Computed values

We ran r²SCAN on ZnNi5 in Pmmn and found that its plasma energy is 4.92 eV, its v_F,rms is 3.33 ×10⁵ m/s, its product of resistivity and mean free path is 9.46 ×10⁻¹⁶ Ω m², its lowest plasma frequency ω_p is 4.45 eV, its Drude plasma energy (maximum over directions) is 5.16 eV and its resistivity scaling figure of merit ρλ for the best axis is 8.83 ×10⁻¹⁶ Ω m².

We ran r²SCAN on GaFeIr2 in I4/mmm and found that its plasma energy is 4.69 eV, its v_F,rms is 5.19 ×10⁵ m/s, its product of resistivity and mean free path is 16.6 ×10⁻¹⁶ Ω m², its lowest plasma frequency ω_p is 4.38 eV, its Drude plasma energy (maximum over directions) is 5.26 eV and its resistivity scaling figure of merit ρλ for the best axis is 13.0 ×10⁻¹⁶ Ω m².